Simulation summary

Calculations on the (111) surface of antifluorite Rb2S [Fm-3m] (4.5 Å film) with PBE yield a surface energy of 0.15 J/m².

Calculations on a neutral Sn interstitial (Sn_{i}) in ordered Sn0.25Si0.75 [R-3m] (32-atom cell, Sn-rich) with PBEsol yield a formation energy of 2.72 eV.

Calculations on VNbTa10 [C2/m] with PET-OMAD-S (machine-learned potential) yield a shear modulus (Hill average) of 27.06 GPa, a Young's modulus (Hill average) of 77.15 GPa, a highest zone-centre vibration of the computed cell of 188.3 cm⁻¹, an energy of mixing from Ta5Nb and Ta5V in the P2/m structure of -0.218 meV/atom, a Poisson's ratio (Hill average) of 0.426 and a longitudinal speed of sound in a polycrystal of 3.658 km/s.

Calculations on AlCuNi [P3m1] with PBE yield a density of states within about 0.2 eV of the Fermi level of 0.546 states/eV per atom and a mean Fermi velocity of 4.822 10⁵ m/s.

Calculations on C on the N site (CN) in γ-Ge3N4 (3.12% C) with PBEsol yield a net spin moment of the cell of 1 μB and a largest spin moment on one atom of 0.227 μB.

With PBEsol, we obtain for a neutral W monovacancy (VW) (next to 4 Mo, 4 Nb and 6 W) in Mo2W3Nb2 [R3m] (28-atom cell) a density of states within about 0.4 eV of the Fermi level of 0.602 states/eV per atom.

Calculations on the (110) surface of AuIn2 [Fm-3m] (11.8 Å film) with r²SCAN yield a density of states within about 0.2 eV of the Fermi level of 0.384 states/eV per atom.

Experiment gives undoped ZrO2 (phase not stated) a band gap of 5.8 eV (indirect). With HSE06@PBE, we obtain for N on the O site (NO) in ZrO2 [P-3m1] (16.7% N) a theoretical widest gap near the Fermi level of 2.569 eV, a theoretical gap between filled and empty levels of 1.663 eV, a net spin moment of the cell of 1 μB and a largest spin moment on one atom of 0.266 μB.

Calculations on a two-dimensional structure of BiSbSeTe2 [R3m] (1 layer) with PBE0@PBE yield a theoretical band gap of 1.65 eV.

Calculations on the (11-20) facet of PbCdSSe [R3m] (8.1 Å film) with HSE06@PBE yield an ionization potential of 5.29 eV.

With PBEsol, we obtain for the (110) facet of zircon-type HfSiO4 (7.0 Å film) an ionization potential of 7.88 eV.

Calculations on Ga2S2Te [I41md] with PBEsol yield a lattice constant a of 7.080 Å and a lattice constant c of 10.16 Å.

Calculations on a neutral N vacancy (next to 1 Hf and 5 Zr) in HfZr3NbN5 [Cm] (30-atom cell) with PBEsol yield a mean outward shift of the defect site's first shell of neighbours of 0.050 Å and a largest shift of a host atom of 0.055 Å.

With r²SCAN, we obtain for Sr2MnSnO6 [P-3m1] a theoretical band gap of 2.46 eV.

With rev-vdW-DF2, we obtain for a sheet of YbGePI [R3m] (3 layers) a cleavage energy of 0.49 J/m².

With PBEsol, we obtain for a neutral As monovacancy (VAs) in Ca2AsH [P4/mmm] (32-atom cell) a theoretical gap between filled and empty levels of 0.000 eV.